LAK on r2SCAN+rVV10 geometries gives As-doped 2H-WS₂ (P63/mmc) with 2.08% of S sites substituted (7.7×10²⁰ cm⁻³) (bulk layered crystal, periodic array of neutral dopants, at the undoped r2SCAN+rVV10 lattice, no spin-orbit coupling) (remark: not checked against measurements) a doping-induced valence band edge shift (aligned at the host cores) of 0.087 eV, a spectral weight retained by the valence band edge of 97 %, an As character of the VBM of 2.0 %, a host-core-aligned shift of the conduction band minimum (CBM) with doping of 0.023 eV, a spectral weight retained by the conduction band edge of 97 % and an As share of the CB edge of 0.2 %.
TASK on r2SCAN geometries predicts that the F-43m SiGe host with bismuth incorporated at 3.7% of the silicon lattice positions (8.7×10²⁰ cm⁻³) (ordered alloy, periodic array of neutral dopants, at the undoped r2SCAN lattice, no spin-orbit coupling) (remark: not checked against measurements) has a doping-induced valence band edge shift (aligned at the host cores) of -0.019 eV, a spectral weight retained by the valence band edge of 98 %, a Bi character of the VBM of 4.1 %, a host-core-aligned shift of the conduction band minimum (CBM) with doping of -0.103 eV, a spectral weight retained by the conduction band edge of 87 % and a Bi share of the CB edge of 5.9 %.
TASK on r2SCAN geometries gives the F-43m SiGe host with aluminum incorporated at 3.7% of the silicon lattice positions (8.7×10²⁰ cm⁻³) (ordered alloy, periodic array of neutral dopants, at the undoped r2SCAN lattice, no spin-orbit coupling) (remark: not checked against measurements) a doping-induced valence band edge shift (aligned at the host cores) of 0.135 eV, a spectral weight retained by the valence band edge of 94 %, an Al character of the VBM of 2.5 %, a host-core-aligned shift of the conduction band minimum (CBM) with doping of 0.067 eV, a spectral weight retained by the conduction band edge of 98 % and an Al share of the CB edge of 0.9 %.
r2SCAN on r2SCAN+rVV10 geometries gives Re-doped 2H-MoTe₂ (P63/mmc) with 4.17% of Mo sites substituted (5.4×10²⁰ cm⁻³) (bulk layered crystal, periodic array of neutral dopants, at the undoped r2SCAN+rVV10 lattice, site symmetry mm2, no spin-orbit coupling) (remark: not checked against measurements; another form is close in energy, and other methods may prefer it) a doping-induced valence band edge shift (aligned at the host cores) of -0.023 eV, a spectral weight retained by the valence band edge of 98 %, a Re character of the VBM of 4.2 %, a valence band edge spin splitting (minority minus majority) of 0.034 eV, a host-core-aligned shift of the conduction band minimum (CBM) with doping of -0.018 eV and a spectral weight retained by the conduction band edge of 89 %.
TASK on r2SCAN geometries gives B-doped 3C-SiC (F-43m, 4.5×10²⁰ cm⁻³, 0.926% of Si sites substituted) (periodic array of neutral dopants, at the undoped r2SCAN lattice, no spin-orbit coupling) (remark: not checked against measurements) a doping-induced valence band edge shift (aligned at the host cores) of 0.074 eV, a spectral weight retained by the valence band edge of 93 %, a B character of the VBM of 0.9 %, a host-core-aligned shift of the conduction band minimum (CBM) with doping of 0.039 eV, a spectral weight retained by the conduction band edge of 100 % and a B share of the CB edge of 0.1 %.
TASK on r2SCAN geometries gives B-substituted 3C-SiC (F-43m) at a doping level of 1.8×10²¹ atoms/cm³ (3.7% of Si lattice positions) (periodic array of neutral dopants, at the undoped r2SCAN lattice, no spin-orbit coupling) (remark: not checked against measurements) a doping-induced valence band edge shift (aligned at the host cores) of 0.192 eV, a spectral weight retained by the valence band edge of 95 %, a B character of the VBM of 1.9 %, a host-core-aligned shift of the conduction band minimum (CBM) with doping of 0.154 eV, a spectral weight retained by the conduction band edge of 100 % and a B share of the CB edge of 0.7 %.
HSE06 on r2SCAN geometries predicts that SnO2 (P42/mnm) with Sb on 3.12% of the Sn sites (8.6×10²⁰ cm⁻³) (periodic array of neutral dopants, at the undoped r2SCAN lattice, no spin-orbit coupling) (remark: not checked against measurements) has a doping-induced valence band edge shift (aligned at the host cores) of -0.034 eV, a spectral weight retained by the valence band edge of 98 %, a Sb character of the VBM of 0.0 %, a host-core-aligned shift of the conduction band minimum (CBM) with doping of -0.225 eV, a spectral weight retained by the conduction band edge of 98 % and a Sb share of the CB edge of 4.1 %.
LAK on r2SCAN geometries gives the F-43m GaAs host with magnesium incorporated at 1.56% of the gallium lattice positions (3.4×10²⁰ cm⁻³) (periodic array of neutral dopants, at the undoped r2SCAN lattice, no spin-orbit coupling) (remark: not checked against measurements) a doping-induced valence band edge shift (aligned at the host cores) of 0.037 eV, a spectral weight retained by the valence band edge of 97 %, a Mg character of the VBM of 0.3 %, a host-core-aligned shift of the conduction band minimum (CBM) with doping of 0.033 eV, a spectral weight retained by the conduction band edge of 96 % and a Mg share of the CB edge of 0.0 %.
HSE06 on r2SCAN geometries gives GaN (P63mc) with Ge on 6.25% of the Ga sites (2.7×10²¹ cm⁻³) (periodic array of neutral dopants, at the undoped r2SCAN lattice, no spin-orbit coupling) (remark: not checked against measurements) a doping-induced valence band edge shift (aligned at the host cores) of -0.080 eV, a spectral weight retained by the valence band edge of 92 %, a Ge character of the VBM of 0.3 %, a host-core-aligned shift of the conduction band minimum (CBM) with doping of -0.474 eV, a spectral weight retained by the conduction band edge of 94 % and a Ge share of the CB edge of 7.6 %.
LAK on r2SCAN geometries predicts that Si-doped ZnO (P63mc, 6.25% of Zn sites substituted, 2.6×10²¹ cm⁻³) (periodic array of neutral dopants, at the undoped r2SCAN lattice, no spin-orbit coupling) (remark: not checked against measurements) has a doping-induced valence band edge shift (aligned at the host cores) of -0.039 eV, a spectral weight retained by the valence band edge of 67 %, a Si character of the VBM of 0.0 %, a host-core-aligned shift of the conduction band minimum (CBM) with doping of -0.332 eV, a spectral weight retained by the conduction band edge of 92 % and a Si share of the CB edge of 3.0 %.
LAK on r2SCAN+rVV10 geometries gives 2H-MoS₂ (P63/mmc) with 6.25% of the S atoms replaced by P (2.3×10²¹ cm⁻³) (bulk layered crystal, periodic array of neutral dopants, at the undoped r2SCAN+rVV10 lattice, no spin-orbit coupling) (remark: not checked against measurements) a doping-induced valence band edge shift (aligned at the host cores) of 0.315 eV, a spectral weight retained by the valence band edge of 82 %, a P character of the VBM of 11 %, a host-core-aligned shift of the conduction band minimum (CBM) with doping of 0.056 eV, a spectral weight retained by the conduction band edge of 92 % and a P share of the CB edge of 0.6 %.
LAK on r2SCAN geometries predicts that 4H-SiC (space group P6₃mc) in which Ge replaces 6.25% of the Si atoms (3.0×10²¹ cm⁻³) (periodic array of neutral dopants, site beside 4 C (hexagonal), at the undoped r2SCAN lattice, site symmetry 3m, no spin-orbit coupling) (remark: not checked against measurements; another form is close in energy, and other methods may prefer it) has a doping-induced valence band edge shift (aligned at the host cores) of 0.035 eV, a spectral weight retained by the valence band edge of 97 %, a Ge character of the VBM of 3.5 %, a host-core-aligned shift of the conduction band minimum (CBM) with doping of 0.065 eV, a spectral weight retained by the conduction band edge of 98 % and a Ge share of the CB edge of 2.7 %.